Simulation summary

Formula & Case & Functional & Remark & q for all E$_{F}$ within the Si band gap [e] \\
\hline
Si dangling bond (backed by two O and one Si) with added OH near the interface of SiO2 on Si(001) (model 2) & z = 0.9 Å into amorphous SiO$_{2}$, with z = 0 at interface 1 & hybrid DFT (HSE06) & one site in one model; shallow levels aren't counted; a lower structure may be missing & 0.00 \\